Formula & Space group & System & Method & Distance between the In-As neighbours that the load stretches most (at 0% shear strain) [Å] & Distance between the In-As neighbours that the load stretches most (at 1.4% shear strain) [Å] & Distance between the In-As neighbours that the load stretches most (at 3.5% shear strain) [Å] & Distance between the In-As neighbours that the load stretches most (at 7% shear strain) [Å] & Distance between the In-As neighbours that the load stretches most (at 10.5% shear strain) [Å] & Distance between the In-As neighbours that the load stretches most (at 14% shear strain) [Å] \\
\hline
InAs & #216 & sheared along [11-2] on the (111) plane with hydrostatic pressure held at 8 GPa, remaining stresses relaxed, stress and strain referenced to the hydrostatically compressed crystal & DFT-r2SCAN & 2.552 & 2.553 & 2.554 & 2.557 & 2.560 & 2.564 \\